Simulation summary

Bi2S3 in #167, +0.8% uniaxial strain along [0001] by HSE => unit-cell parameter a 7.203 Å, lattice parameter c 18.68 Å, mass per unit volume 6.104 g cm⁻³, ⟨dNN⟩ 2.748 Å, shortest Bi nearest-neighbour distance 2.748 Å, maximum distance from Bi to its first-shell neighbors 2.893 Å; vs expt.: unstrained Bi2S3 (bismuthinite, Pnma): density = 6.78 g/cm³
ZnTe, at 2 GPa by r²SCAN => unit-cell parameter a 6.039 Å, mass per unit volume 5.820 g cm⁻³, ⟨dNN⟩ 2.615 Å, shortest Zn nearest-neighbour distance 2.615 Å, maximum distance from Zn to its first-shell neighbors 2.615 Å, relative volume change -3.625 %; vs expt.: ZnTe (F-43m) at ambient pressure: density = 5.7 g/cm³ (300 K); ZnTe (cubic, F-43m) at ambient pressure: a = 6.103 Å
Cs2AgCl7 in #139 by r²SCAN => unit-cell parameter a 7.696 Å, lattice parameter c 10.54 Å, mass per unit volume 3.308 g cm⁻³, ⟨dNN⟩ 2.613 Å, shortest Cl nearest-neighbour distance 2.292 Å, maximum distance from Cl to its first-shell neighbors 2.328 Å
InGa5P5Sb in #156, +1.2% biaxial strain in the (0001) plane by r²SCAN => unit-cell parameter a 4.021 Å, lattice parameter c 19.65 Å, mass per unit volume 4.466 g cm⁻³, ⟨dNN⟩ 2.409 Å, shortest In nearest-neighbour distance 2.508 Å, maximum distance from In to its first-shell neighbors 2.561 Å